Simulation summary

## reaction of Co(CH2CHCH2)(CO)3 with HCl to form CoCl(CO)3 and CH3CHCH2 in the gas phase
CCSD(T)//ωB97X-D3(BJ) results
remark: the same calculation in ωB97M-V missed its lab check on transition metals' reaction enthalpies; a large T1 diagnostic
H(products) − H(reactants) at 298 K: 2.0 kJ mol⁻¹

## the gas-phase reaction In(NMe2)3 → InH(NMe2)2 + MeN=CH2
ωB97M-V//PBE0-D3(BJ) results
remark: not checked against measurements
molar enthalpy of reaction, Δ_rH_m, at 298 K: 78.2 kJ mol⁻¹
Gibbs energy change on reaction at 298 K and 1 bar: 27 kJ mol⁻¹
Gibbs energy change on reaction at 500 K and 1 bar: -11 kJ mol⁻¹
Gibbs energy change on reaction at 700 K and 1 bar: -49 kJ mol⁻¹